Computed values

H/Si(001)-(2×1), H-covered everywhere but the reaction site, reaction SiH2CH3* + H* → SiH2* + CH4(g) (elimination from an adsorbed fragment; the group's CH3 leaves with the other site's H) at neighbouring atoms of two dimers in one row (Ge-SiH2CH3 and Ge-H), 2.36 nm² supercell; transition-state theory on RPBE//r2SCAN+rVV10 (remark: not checked against measurements); log10 of the rate constant in s⁻¹ at 400 °C -6.3; log10 of the rate constant in s⁻¹ at 600 °C -1.9; log10 of the rate constant in s⁻¹ at 800 °C 0.8; log10 of the rate constant in s⁻¹ at 1000 °C 2.7
amorphous SiO2 with 4.1 OH per nm², reaction O-H* + SiH3(NSi2H6) → O-SiH2(NSi2H6)* + H2 (first ligand exchange), 1.45 nm² cell; transition-state theory on ωB97M-V//r2SCAN+rVV10 (remark: r2SCAN+rVV10 missed its lab check on barriers; one patch of a glass that a learned potential made); log10(k/s⁻¹) from the adsorbed state at 300 °C -2.4; log10(k/s⁻¹) from the adsorbed state at 400 °C -0.4
(0001) surface of β-Si3N4 covered by 6.0 NH2 and 6.0 NH per nm², reaction N-H* + Si2Cl6 → N-SiCl3* + SiHCl3 (first ligand exchange; SiCl3 = trichlorosilyl), 1.50 nm² supercell; transition-state theory on r2SCAN+rVV10 (remark: this method missed its lab check on barriers; a higher saddle may lie on the way; other bonds change too); log10(k/s⁻¹) from the adsorbed state at 100 °C -2.1; log10(k/s⁻¹) from the adsorbed state at 200 °C 1.2; log10(k/s⁻¹) from the adsorbed state at 300 °C 3.4; log10(k/s⁻¹) from the adsorbed state at 400 °C 4.9
H/Si(001)-(2×1), H-covered everywhere but the reaction site, reaction Si2H5* + H* → SiH2* + SiH4(g) (elimination from an adsorbed fragment; the group's SiH3 leaves with the other site's H) at neighbouring atoms of two dimers in one row (Si-Si2H5 and Si-H), 2.36 nm² supercell; transition-state theory on HSE06-D3(BJ)//r2SCAN+rVV10 (remark: not checked against measurements); log10 of the rate constant in s⁻¹ at 400 °C -4.7; log10 of the rate constant in s⁻¹ at 600 °C -0.4; log10 of the rate constant in s⁻¹ at 800 °C 2.3; log10 of the rate constant in s⁻¹ at 1000 °C 4.1
otherwise uncovered (11-20) surface of GaN, reaction CH3* + H* → CH4(g) (recombinative desorption) at two bonded surface atoms (Ga-CH3 and N-H), 1.14 nm² supercell; transition-state theory on r2SCAN+rVV10 (remark: this method missed its lab check on barriers); log10 of the rate constant in s⁻¹ at 700 °C 2.8; log10 of the rate constant in s⁻¹ at 900 °C 4.6; log10 of the rate constant in s⁻¹ at 1100 °C 5.8
Ge(111), with one H on each top Ge atom, reaction Ge-H* + MoO2Cl2 → Ge-MoO2Cl* + HCl (ligand exchange on a hydrogen-ended surface), 1.25 nm² cell; transition-state theory on HSE06-D3(BJ)//r2SCAN+rVV10 (remark: not checked against measurements); log10(k/s⁻¹) from the adsorbed state at 300 °C 3.1; log10(k/s⁻¹) from the adsorbed state at 400 °C 4.5
amorphous Al2O3 with 7.2 OH per nm², etch step *Al + *OH + HF(g) + NH3(g) → *Al-F + H2O(g) + NH3(g) (HF turning OH into H2O, with NH3 as the proton's relay), 1.11 nm² cell; transition-state theory on rev-vdW-DF2//r2SCAN+rVV10 (remark: not checked against measurements; a barrierless path may exist; one patch of a glass that a learned potential made; the products lie above the transition state; the surface is metastable, as it has a lower form); log10(k/s⁻¹) from the adsorbed state at 25 °C 7.2; log10(k/s⁻¹) from the adsorbed state at 250 °C 9.5; log10(k/s⁻¹) from the adsorbed state at 600 °C 10.7
hydroxylated m-ZrO2(-111), OH_br density = 4.5 nm⁻² (br = bridging), reaction O-H* + Hf(NEtMe)4 → O-Hf(NEtMe)3* + HNEtMe (first ligand exchange), 1.33 nm² supercell; transition-state theory on HSE06-D3(BJ)//r2SCAN+rVV10 (remark: r2SCAN+rVV10 missed its lab check on barriers; crowded by its periodic images); log10(k/s⁻¹) from the adsorbed state at 100 °C 9.8; log10(k/s⁻¹) from the adsorbed state at 200 °C 10.5; log10(k/s⁻¹) from the adsorbed state at 300 °C 10.9; log10(k/s⁻¹) from the adsorbed state at 400 °C 11.2
hydroxylated m-HfO2(001), OH_br density = 7.6 nm⁻² (br = bridging), reaction O-H* + TaCl5 → O-TaCl4* + HCl (first ligand exchange), 1.06 nm² supercell; transition-state theory on HSE06-D3(BJ)//r2SCAN+rVV10 (remark: r2SCAN+rVV10 missed its lab check on barriers; a lower path may exist); log10(k/s⁻¹) from the adsorbed state at 100 °C 4.2; log10(k/s⁻¹) from the adsorbed state at 200 °C 6.0; log10(k/s⁻¹) from the adsorbed state at 300 °C 7.2; log10(k/s⁻¹) from the adsorbed state at 400 °C 8.0